Simulation summary

With PBEsol, we obtain for a complex of the Si vacancy and W in an interstitial position (V_Si–W_i) in nickel disilicide (NiSi2) [Fm-3m] (in a hole beside the vacant site) (remark: not checked against measurements; the real crystal may never be dilute in its defects) a formation energy relative to that of W on Si's site of -0.76 eV, a ΔEf relative to the most stable W site (Ni-rich limit set by E_f = 0 for a native defect) of 0.02 eV, a ΔEf relative to the most stable W site (Si-rich limit set by E_f = 0 for a native defect) of 1.74 eV and a defect formation energy relative to the lowest-energy W site, with chemical potentials halfway between their extremes of 0.67 eV.